Simulation summary

YIrGa₆ (space group No. 123) by r2SCAN => mean Bader charge (Y) 1.67 e, mean Bader charge (Ir) -1.42 e, mean Bader charge (Ga) -0.04 e
(NH₄)₂MoCl₆ (space group No. 12) by r2SCAN+U+rVV10 => mean Bader charge (N) -1.14 e, mean Bader charge (H) 0.49 e, mean Bader charge (Mo) 2.01 e, mean Bader charge (Cl) -0.62 e
Ca₂MgIr₄P₃ (space group No. 115) by r2SCAN => mean Bader charge (Ca) 1.41 e, mean Bader charge (Mg) 1.59 e, mean Bader charge (Ir) -0.87 e, mean Bader charge (P) -0.30 e
Ti₄BTe₂ (space group No. 87) by r2SCAN => mean Bader charge (Ti) 1.05 e, mean Bader charge (B) -1.71 e, mean Bader charge (Te) -1.24 e
C₃₀H₂₀Cu₄N₂O₁₆ (space group No. 2) by r2SCAN+rVV10 => mean Bader charge (N) -1.31 e, mean Bader charge (H) 0.15 e, mean Bader charge (Cu) 1.26 e, mean Bader charge (C) 0.47 e, mean Bader charge (O) -1.23 e
Ca₃PtZn (space group No. 14) by r2SCAN => mean Bader charge (Ca) 1.27 e, mean Bader charge (Pt) -2.48 e, mean Bader charge (Zn) -1.32 e
Ti₂O₃F (space group No. 58) by r2SCAN+U => mean Bader charge (Ti) 2.26 e, mean Bader charge (O) -1.26 e, mean Bader charge (F) -0.76 e
Li₃TaO₄ (lithium orthotantalate) (space group No. 13) by r2SCAN => mean Bader charge (Li) 0.90 e, mean Bader charge (Ta) 2.93 e, mean Bader charge (O) -1.41 e
Ti2TaIn (space group P4/mmm) by r2SCAN => mean Bader charge (Ti) 0.91 e, mean Bader charge (Ta) -0.89 e, mean Bader charge (In) -0.93 e
V5Cr (space group Cmmm) by r2SCAN => mean Bader charge (V) 0.12 e, mean Bader charge (Cr) -0.61 e
SrMg₉Cu₃ (space group No. 12) by r2SCAN => mean Bader charge (Sr) 1.21 e, mean Bader charge (Mg) 1.00 e, mean Bader charge (Cu) -3.41 e
ScTa(PO4)2(SO4) (space group Cc) by r2SCAN => mean Bader charge (Sc) 2.25 e, mean Bader charge (Ta) 3.14 e, mean Bader charge (P) 3.91 e, mean Bader charge (S) 4.17 e, mean Bader charge (O) -1.45 e
V₂Cr₁₃ (space group No. 2) by r2SCAN => mean Bader charge (V) 0.46 e, mean Bader charge (Cr) -0.07 e
MnNi₄Zn₅ (space group No. 123) by r2SCAN => mean Bader charge (Mn) 0.36 e, mean Bader charge (Ni) -0.24 e, mean Bader charge (Zn) 0.12 e
AcSbF₈ (space group No. 11) by r2SCAN => mean Bader charge (Ac) 2.52 e, mean Bader charge (Sb) 3.42 e, mean Bader charge (F) -0.74 e
Cu₂Au₆Ge (space group No. 12) by r2SCAN => mean Bader charge (Cu) 0.40 e, mean Bader charge (Au) -0.21 e, mean Bader charge (Ge) 0.47 e